Computed values

DFT-LDA run on tetragonal Ba2ScTaO6 (space group P4/mmm) finished: effective mass of electrons = 0.42 mₑ
PBE+U run on tetragonal BaPbZr2O6 (space group I4mm) finished: effective mass of electrons = 0.58 mₑ